Calculated properties

Crystal & Space group & Method & Result & observed \\
\hline
zinc-blende copper(I) iodide & - & r2SCAN+D4 & ρ_calc 5.88 g/cm3; E_compound − E_competing phases 25 meV per atom & density = 5.653 g/cm³ (288 K) \\
H₃PO₂ & Cmc2₁, no. 36 & r2SCAN+rVV10 & ρ_calc 1.58 g/cm3; E_compound − E_competing phases 81 meV per atom; cohesive energy (E_coh) 3.73 eV per atom & H3PO2 (phase not stated): density = 1.5 g/cm³ \\